Computed values

When an In atom (neighbours O at 2.01, 2.13, 2.25, 2.49 and 2.58 Å; nearest metal Ga at 3.13 Å; 2.06 Å from the defect) with the most spin in its sphere at an O vacancy (charge +1; the missing O was bonded to 3 In and 1 Zn; nearest metals In at 2.1 Å, In at 2.3 Å, In at 2.4 Å, Zn at 2.4 Å and Zn at 3.0 Å) in amorphous InGaZnO4 is calculated with HSE06 on r2SCAN geometries (remark: a learned potential made the glass; it may ionize in a larger cell; this form is never the stable one in HSE06), the net s spin on the atom (in its PAW sphere) is 0.121 electrons, the net p spin on the atom (in its PAW sphere) is 0.057 electrons and the net d spin on the atom (in its PAW sphere) is 0.002 electrons.